First-principles data

Crystal & System & Functional & Remark & Result \\
\hline
a-Y2O3-coated a-SiO2 & Si atom (bonded to 4 O at 1.62 to 1.66 Å; 0.2 Å into the amorphous Y2O3 from the interface) in a stack & PBEsol ΔSCF on HSE06 geometries & atoms' shifts narrowly missed their lab check; one small model of the interface; the frozen core made Si's shifts 12% too large in test molecules; includes this model's interface dipole & Si 2p XPS peak shift towards higher binding energy from the average position inside the amorphous SiO2 -1.45 eV; Si 2p binding energy shift without final-state screening, measured from the average line inside the amorphous SiO2 -0.97 eV; ΔBE(Si 2p) from final-state screening (vs. a-SiO2 interior average) -0.48 eV \\
clean anatase TiO2(101) surface & ordered monolayer of the carboxylic acid C12H24O2 (R-COOH → RCOO* + H*, R = undecyl, H* on a surface anion), 2.58 × 10¹⁴ molecules/cm², 1 per cell & rev-vdW-DF2 & - & gauche defect count of the molecular tails 0 per cell; mean number of adsorbate–substrate bonds 2 per molecule; mean bonding distance between oxygen in the molecule and titanium in the surface 2.07 Å \\
amorphous mixed oxide of indium, gallium and zinc in the atomic proportions 4:1:1 & O atom (bonded to 4 In; 2.56 Å from the defect) at interstitial H (charge -1; as H on metal; nearest metals In at 1.8 Å, In at 2.0 Å, In at 2.4 Å, In at 3.2 Å and In at 3.6 Å) & r²SCAN & such values missed their lab check; a learned potential made the glass; the structure isn't a minimum in HSE06; usually not the lowest form at this charge; includes a lasting rearrangement of the glass & C_Q(¹⁷O) -1.32 MHz; asymmetry η_Q of the quadrupole coupling tensor 0.74 \\
CH3CH2CH2CH3* → CH3CH2CH2CH2* + H* on Al/Ni-terminated NiAl(110) & - & r2SCAN+rVV10//rev-vdW-DF2 & the same calculation in rev-vdW-DF2 missed its lab check & forward barrier E_a,fwd, referenced to the adsorbed reactant 1.29 eV; apparent activation energy relative to the gas-phase reactant 0.92 eV \\